Calculated properties

F atom elimination from SbHF₂ upon gas-phase electron capture to leave the SbHF⁻ anion by r²SCAN-D4//ωB97X-D3(BJ) (remark: not checked against measurements) => thermochemical threshold energy at 0 K 3.33 eV